Computed values

(3-dimethylaminopropyl)dimethylindium adsorbed on hydroxylated bixbyite In2O3(111), with 3.4 bridging OH per nm², coverage 0.56 per nm², intact by r²SCAN+rVV10 (remark: partly dissociated, with a bond stretched by over 18%; electrons probably enter the slab's conduction band, so it's sensitive to the cell and method; a bond of the surface opens) → d_min(In_ads-O_surf) 2.23 angstrom, d_min(C_ads-O_surf) 1.46 angstrom, largest Δd(In-C) on adsorption 1.636 angstrom, largest Δd(In-N) on adsorption 0.540 angstrom, maximum adsorption-induced C–C bond length change -0.011 angstrom
amorphous In-Zn-O with In:Zn = 1:5, O atom (bonded to 2 In and 2 Zn; 2.79 Å from the defect) at an O vacancy holding two H (charge +2; as one H on metal and a hydroxyl; the missing O was bonded to 2 In and 2 Zn; nearest metals Zn at 1.8 Å, In at 2.4 Å, In at 2.4 Å, Zn at 2.8 Å and Zn at 3.6 Å) by HSE06 on r²SCAN geometries (remark: such values missed their lab check; a learned potential made the glass) → nuclear quadrupole coupling constant C_Q of ¹⁷O -3.45 MHz
ZrCl4 adsorbed on Ge(111), with one H on each top Ge atom, coverage 0.80 per nm², intact by r²SCAN+rVV10 → surface deformation energy 0.03 eV, ΔE_def of the adsorbate 0.09 eV, interaction energy of the deformed adsorbate and surface -0.55 eV, change in nonlocal dispersion energy on adsorption -0.31 eV, adsorption ΔZPE 0.01 eV, maximum harmonic frequency of the adsorbate 408 cm⁻¹
Mg_Si at the (211) twin boundary in C11b WSi2, one solute per 0.85 nm² of GB, occupying the Si site that is most compressed by r2SCAN (remark: not checked against measurements) → ΔE_seg from a substitutional site in bulk WSi2 (negative = attractive) 0.61 eV
orthorhombic IrSi (iridium monosilicide) (No. 62), Y_{Si} defect, chemical-potential range limited by precipitation of the pure elements or by vacancies forming spontaneously, without other compounds as competing phases by PBEsol on r²SCAN geometries (remark: not checked against measurements) → Y impurity formation energy in the Ir-rich limit, referenced to bulk Y 0.42 eV, Y impurity formation energy in the Si-rich limit, referenced to bulk Y 1.88 eV
a-In–Ga–Zn–O with cation ratio In:Ga:Zn = 1:3:2, O atom (bonded to 1 In, 1 Ga and 2 Zn; 3.07 Å from the defect) at an O vacancy holding one H (charge +1; as H on metal; the missing O was bonded to 2 In and 1 Ga; nearest metals In at 1.9 Å, In at 2.1 Å, Ga at 2.8 Å, Zn at 3.3 Å and Ga at 3.4 Å) by r2SCAN (remark: not checked against measurements; a learned potential made the glass; without the cell's charged background, about 0.2 eV higher per unit of positive charge; with the core hole its sign may differ) → O 1s binding energy shift without final-state effects, relative to the O average in the defect-free film 0.36 eV, ΔEB(O 1s, initial state) with respect to the same site in the defect-free cell 0.12 eV
one NO molecule on monolayer h-BN (free-standing) with a bicyclic 10-atom pore, one H on each of its 8 edge atoms, relaxed defect with distinct sides, one designated upper by transition-state theory on RPBE-D3(0) on r²SCAN+rVV10 geometries (remark: not checked against measurements; rough, by a factor of ten or more; no tunnelling) → log10(rate/s⁻¹) for single-pore barrier crossing from the gas (p = 1 bar, T = 25 °C) 6.7, log10(rate/s⁻¹) for single-pore barrier crossing from the gas (p = 1 bar, T = 400 °C) 6.5
bare monoclinic ZrO2(001), O atom (in C5H7O2; bonded to C, and to Zr of the surface; accepting an H bond from O) of reacted acetylacetone (enol) (split into C5H7O2 (on Zr) and H (on O)), coverage 0.93 per nm² by r²SCAN on r²SCAN+rVV10 geometries (remark: the surface is metastable, as it has a lower form; other products may be lower) → Q_Bader of O (ground state) -1.26 e, atoms-in-molecules (AIM) charge on O with the core vacancy present and its charge counted -0.76 e, Bader electrons gained by the adsorbate upon core-hole creation (overestimates the charge transfer) 0.20
cubic HfC (hafnium monocarbide) (No. 225), vacancy-mediated Mg diffusion, substitutional on the Hf site, paired with a Hf vacancy, chemical potentials limited by the elemental phases or spontaneous vacancy formation, competing compounds neglected by PBEsol on r²SCAN geometries (remark: the same calculation in r2SCAN missed its lab check; a lower path may be missing; diffusion in real samples may be far faster) → activation energy of diffusion with equilibrium vacancies, Hf-rich 11.68 eV, activation energy of diffusion with equilibrium vacancies, C-rich 10.46 eV
Si(100)(2×1) with 0.5 ML NH2 and 0.5 ML H paired on each dimer, with NH2 confined to one side of the row, O atom (in CO2; bonded to C, and to Si of the surface) of reacted CO2 (inserted into a surface Si-Si bond), θ = 0.85 nm⁻² by HSE06 ΔSCF on r²SCAN+rVV10 geometries (remark: not checked against measurements; other products may be lower) → O 1s core-electron binding energy shift (ΔCEBE) relative to O bound to C in an isolated CO2 molecule -5.21 eV
surface step Ru(acac)2(CO)2* → Ru(acac)2(CO)* + CO* on a slab of Ru(0001) carrying 23.9 preadsorbed B atoms per nm², 1.59 nm² cell, acac: acetylacetonate by harmonic transition-state theory on r²SCAN+rVV10//rev-vdW-DF2 (remark: the same calculation in rev-vdW-DF2 missed its lab check on clean surfaces' barriers; the surface itself rearranges; the barrier may be too high, as the path starts above the reactants' lowest state; the saddle has no imaginary mode on a rigid slab; the search may have missed a lower arrangement of the layer; may be too fast, as any rise to the separated fragments isn't counted) → 200 °C forward rate constant, log10(k/s⁻¹) 1.1, 300 °C forward rate constant, log10(k/s⁻¹) 3.2, 400 °C forward rate constant, log10(k/s⁻¹) 4.7
prereaction complex for gas-phase formation of Nb(CH3O)3Cl2 and HCl from Nb(CH3O)2Cl3 and CH3OH by protonolysis, 2S+1 = 1 by PBE0-D3(BJ)//ωB97X-D3(BJ) (remark: not checked against measurements) → H − H(separated reactants) at 298 K -70.2 kJ mol⁻¹
LiF(100) facet, ligand transfer F* + SiF3Cl → Cl* + SiF4, which hands Cl to a top Li atom (originally bonded to 5 F), surface area of 1.18 nm² per cell by r²SCAN+rVV10 (remark: not checked against measurements) → E_ads before reaction (negative = bound) -0.41 eV, energy change of reaction, separated reactants to products after desorption -0.27 eV, ΔE_rxn (separated reactants → adsorbed products, before desorption) -0.57 eV, desorption energy (E_des) of the gas-phase product 0.30 eV
non-polar orthorhombic (Pbcn) ZrO2 with S on 6.25% of the anion sites, σ = 0, Zr32O60S4 supercell by r2SCAN (remark: not checked against measurements) → energy referenced to the polar Pca21 structure 13.5 meV per formula unit
fluorinated α-Al2O3(0001) with 10.2 F/nm², ligand transfer F* + Al(CH3)3 → CH3* + AlF(CH3)2, which hands CH3 to a top Al atom (originally bonded to 2 O and 2 F; already with 1 CH3 in place of as many F), surface area of 1.37 nm² per cell by r²SCAN+rVV10 (remark: the saddle may be that of another motion; the starting surface has a lower form) → Bader charge on the reacting F atom in the transition state -0.93 e, Bader charge on the reacting C atom in the transition state -0.74 e
atomic H adsorbed on Al/Rh-terminated RhAl(110) precovered with 5.9 AlCl per nm², in-plane cell area 1.01 nm² by RPBE//rev-vdW-DF2 (remark: the same calculation in rev-vdW-DF2 missed its lab check on clean surfaces) → energy of formation from H2(g) 0.16 eV, ΔE_ads relative to the clean surface (positive = weaker adsorption) 0.53 eV
reaction NbCl5(C2H4)(g) + e⁻ → NbCl4(C2H4)⁻(g) + Cl(g) by PBE0-D3(BJ)//ωB97X-D3(BJ) (remark: not checked against measurements) → thermochemical threshold at 0 K -0.15 eV
Ag substituting for Cu at the Σ5 (310)[001] symmetric tilt grain boundary in θ-CuAl2, number of solute atoms per unit GB area = 2.2 nm⁻² by r²SCAN + Landauer transport (remark: this method missed its lab check on pure metals' clean boundaries; may include another fault beside the boundary; may not be converged) → impurity-induced excess boundary resistance (resistance × area) 0.003 fΩ m², area-normalized resistance 0.506 fΩ m², average probability of electron reflection 31.9 %, area-normalized Landauer conductance 0.6303 ×10¹⁵ S/m²
a-In–Ga–Zn–O with cation ratio In:Ga:Zn = 1:4:1, O atom (bonded to 2 Ga and 2 Zn; 3.41 Å from the defect) at interstitial H (charge +1; as a hydroxyl; nearest metals Ga at 2.4 Å, Ga at 2.4 Å, Zn at 2.4 Å, Ga at 2.8 Å and Zn at 3.1 Å) by LAK on r²SCAN geometries (remark: such values missed their lab check; a learned potential made the glass) → nuclear quadrupole coupling constant C_Q of ¹⁷O 3.98 MHz
NH2-terminated α-cristobalite SiO2(101) (4.9 NH2/nm²), O atom (in O2; bonded to O, and to Si of the surface) of reacted O3 (split into H2NO (with NH2 from the slab, with no bond to the surface) and O2 (on Si)), θ = 0.61 nm⁻² by PBEsol ΔSCF on r²SCAN+rVV10 geometries (remark: not checked against measurements; one of several forms of this termination; the surface is metastable, as it has a lower form; other products may be lower) → O 1s core-level shift (CLS) from O bonded to O in the free O3 molecule -4.55 eV
aqueous oxidation of the Si-Si bond of Si(OH)3-SiH2CH3 (a cluster model of carbon-doped silicon) by H2O2, pathway other than the lowest located, oxidation via two or more elementary steps, 3 additional waters treated explicitly, 1 molar etchant by r²SCAN-D4/SMD//B3LYP-D4 (remark: this method missed its lab check) → Gibbs free energy barrier at 25 °C (largest rise from the reactants or any preceding minimum) 66.6 kJ mol⁻¹
single Co adatom at a close-packed step on the Ta(110) surface by transition-state theory on PBEsol (remark: the same calculation in r2SCAN+rVV10 missed its lab check on barriers; functionals disagree on its spin) → k_hop,down per path (T = 25 °C) 3.4e-13 s⁻¹, k_hop,down per path (T = 100 °C) 3.4e-08 s⁻¹, k_hop,down per path (T = 250 °C) 0.017 s⁻¹, k_hop,down per path (T = 400 °C) 25 s⁻¹
monoclinic gallia, Be_{Ga}–Ge_{Ga}, charge +1, spin 1/2, on the Ga site with 4 O at a mean 1.84 Å and the Ga site with 4 O at a mean 1.84 Å, about C1 symmetry, nucleus: Ga with 4 O at 1.84 to 1.87 Å, 3.35 Å from the atom with the most spin by PBEsol on HSE06 geometries → e²qQ/h for ⁶⁹Ga 21.1 MHz, site spin magnetisation (Voronoi-cell integration) 0.000 electrons
T-phase (P4mm) PbZr0.5Ti0.5O3 (001) layer between two grounded Pd (001) contacts, 16 cation planes thick, ending in (Zr,Ti)O2 below and PbO above, ordered alloy, fcc Pd strained to fit the film, single domain, polarized away from the top interface, planes counted from the interface that the polarization points away from by r²SCAN+rVV10 (remark: not checked against measurements; an interface reacted) → DOS at the Fermi level in cation layer 7 5.3e-06 per eV per cation, DOS at the Fermi level in cation layer 8 2.1e-06 per eV per cation, DOS at the Fermi level in cation layer 9 3.8e-06 per eV per cation, DOS at the Fermi level in cation layer 10 1.3e-05 per eV per cation, DOS at the Fermi level in cation layer 11 3.6e-05 per eV per cation, DOS at the Fermi level in cation layer 12 0.00021 per eV per cation